| Crystal | Case | Theory | Remark | Result |
|---|---|---|---|---|
| bare Mo(110) | C atom (in C4H10Al; bonded to 3 H and C; 3.9 Å above the adsorbate-free surface's top heavy atom) of reacted AlEt3 (split into C4H10Al (on Mo) and C2H5 (on Mo)), coverage 0.89 per nm² | PBEsol ΔSCF on r²SCAN+rVV10 geometries | its lab check passed, but had no case like this; other products may be lower | E<sub>B</sub>(C 1s) (E<sub>F</sub> = 0, calibrated to one experimental line) 284.45 eV |
| a-SiO<sub>2</sub> (4.1 OH/nm²) | C atom (in a molecule with no bond to the surface; bonded to H, N and 2 C; one of 2 alike) of intact adsorbed SiH3(NiPr2), coverage 0.69 per nm² | HSE06 ΔSCF on r²SCAN+rVV10 geometries | its lab check passed, but had no case like this; one small patch, and a learned potential made the glass; the surface is metastable, as it has a lower form; at best metastable, as a reacted form is lower | E<sub>B</sub>(C 1s) (adsorbate-free surface E<sub>vac</sub> = 0, calibrated to one experimental line) 291.54 eV |
| bare Ru(0001) | C atom (in C6H18N3Ti; bonded to 3 H and N; C-N 1.46 Å; one of 5 alike) of the adsorbed product of the step Ti(NMe2)4 → Ti(NMe2)3* + NMe2*, coverage 0.99 per nm² | r²SCAN ΔSCF on r²SCAN+rVV10 geometries | its lab check passed, but had no case like this; the product may have lower forms | E<sub>B</sub>(C 1s) (E<sub>F</sub> = 0, calibrated to one experimental line) 285.43 eV |
| amorphous Si<sub>3</sub>N<sub>4</sub> surface with 4.3 NH<sub>2</sub> and 4.3 NH groups per nm² | C atom (in C9H10O2Ru; bonded to O and Ru, and to N of the surface) of reacted RuCpEt(CO)2 (inserted into a surface Si-N bond), coverage 0.86 per nm² | r²SCAN ΔSCF on r²SCAN+rVV10 geometries | its lab check passed, but had no case like this; one small patch, and a learned potential made the glass; the surface is metastable, as it has a lower form; other products may be lower | E<sub>B</sub>(C 1s) (adsorbate-free surface E<sub>vac</sub> = 0, calibrated to one experimental line) 290.41 eV |
| bare (111)-oriented iridium surface | C atom (bonded to 3 H and Ga; C-Ga 1.95 Å; one of 2 alike) of intact adsorbed GaMe3, coverage 0.98 per nm² | r²SCAN ΔSCF on r²SCAN+rVV10 geometries | its lab check passed, but had no case like this; at best metastable, as a reacted form is lower | E<sub>B</sub>(C 1s) (E<sub>F</sub> = 0, calibrated to one experimental line) 283.46 eV |
| unpassivated silicon (100) in the p(2×2) tilted-dimer structure | C atom (bonded to 3 H and C) of intact adsorbed EtSH, coverage 0.85 per nm² | r²SCAN ΔSCF on r²SCAN+rVV10 geometries | its lab check passed, but had no case like this; at best metastable, as a reacted form is lower | E<sub>B</sub>(C 1s) (adsorbate-free surface E<sub>vac</sub> = 0, calibrated to one experimental line) 290.51 eV |
| bare RuAl(110) | C atom (bonded to 3 H and Al, and to Ru of the surface) of intact adsorbed AlMe2(OiPr), coverage 1.00 per nm² | PBEsol ΔSCF on r²SCAN+rVV10 geometries | its lab check passed, but had no case like this; at best metastable, as a reacted form is lower | E<sub>B</sub>(C 1s) (E<sub>F</sub> = 0, calibrated to one experimental line) 283.77 eV |
| a-Al<sub>2</sub>O<sub>3</sub> (7.2 F/nm²) | C atom (bonded to H, 2 C and N; one of 2 alike) of intact adsorbed SiH3(NiPr2), coverage 0.90 per nm² | r²SCAN ΔSCF on r²SCAN+rVV10 geometries | its lab check passed, but had no case like this; one small patch, and a learned potential made the glass; the surface is metastable, as it has a lower form; a bond of the surface opens | E<sub>B</sub>(C 1s) (adsorbate-free surface E<sub>vac</sub> = 0, calibrated to one experimental line) 292.35 eV |
| clean NiSi(010) surface (indexed in Pnma with b as the shortest axis) | C atom (bonded to H and 2 C, and to Si of the surface) of intact adsorbed Pt(MeCp)Me3, coverage 0.89 per nm² | r²SCAN ΔSCF on r²SCAN+rVV10 geometries | its lab check passed, but had no case like this; the thin slab distorts; the surface is metastable, as it has a lower form; partly dissociated, with a bond stretched by over 18%; at best metastable, as a reacted form is lower | E<sub>B</sub>(C 1s) (E<sub>F</sub> = 0, calibrated to one experimental line) 284.47 eV |
| hydroxylated monoclinic HfO<sub>2</sub>(001) surface (7.6 bridging OH/nm²) | C atom (in C5H7O2; bonded to H and 2 C) of reacted acetylacetone (enol) (split into C5H7O2 (on Hf) and H (on O)), coverage 0.95 per nm² | r²SCAN ΔSCF on r²SCAN+rVV10 geometries | its lab check passed, but had no case like this; other products may be lower | E<sub>B</sub>(C 1s) (adsorbate-free surface E<sub>vac</sub> = 0, calibrated to one experimental line) 289.06 eV |
| bare (111)-oriented copper surface | C atom (bonded to H, 2 C and Ru; one of 4 alike) of intact adsorbed tricarbonyl(1,3-cyclohexadiene)ruthenium, coverage 1.14 per nm² | PBEsol ΔSCF on r²SCAN+rVV10 geometries | its lab check passed, but had no case like this; at best metastable, as a reacted form is lower; a charge-transfer final state, so the main line may lie higher | E<sub>B</sub>(C 1s) (E<sub>F</sub> = 0, calibrated to one experimental line) 284.85 eV |
| hydroxylated monoclinic ZrO<sub>2</sub>(-111) surface (4.5 bridging OH/nm²) | C atom (in C3H7Cl2Si; bonded to 2 H, C and Si) of reacted Si(nPr)Cl3 (split into C3H7Cl2Si (on O and Zr) and Cl (on Zr)), coverage 0.75 per nm² | PBEsol ΔSCF on r²SCAN+rVV10 geometries | its lab check passed, but had no case like this; other products may be lower | E<sub>B</sub>(C 1s) (adsorbate-free surface E<sub>vac</sub> = 0, calibrated to one experimental line) 288.65 eV |
| clean wurtzite ZnO(10-10) | C atom (in C9H24HfN3; bonded to 2 H, N and C; one of 3 alike) of the adsorbed product of the step Hf(NEtMe)4 → Hf(NEtMe)3* + NEtMe*, coverage 0.75 per nm² | PBEsol ΔSCF on r²SCAN+rVV10 geometries | its lab check passed, but had no case like this; the product may have lower forms | E<sub>B</sub>(C 1s) (adsorbate-free surface E<sub>vac</sub> = 0, calibrated to one experimental line) 290.77 eV |
| bare CoSi2(111), ending in a Si-Co-Si trilayer | C atom (in CH3Zn; bonded to 3 H and Zn) of reacted ZnMe2 (split into CH3Zn (on Co) and CH3 (on Si)), coverage 0.91 per nm² | r²SCAN ΔSCF on r²SCAN+rVV10 geometries | its lab check passed, but had no case like this; other products may be lower | E<sub>B</sub>(C 1s) (E<sub>F</sub> = 0, calibrated to one experimental line) 282.88 eV |
| unpassivated germanium (100) in the p(2×2) tilted-dimer structure | C atom (in CH3; bonded to 3 H, and to Ge of the surface) of reacted GaMe3 (split into C2H6Ga (on Ge) and CH3 (on Ge)), coverage 0.78 per nm² | PBEsol ΔSCF on r²SCAN+rVV10 geometries | its lab check passed, but had no case like this; other products may be lower | E<sub>B</sub>(C 1s) (adsorbate-free surface E<sub>vac</sub> = 0, calibrated to one experimental line) 288.60 eV |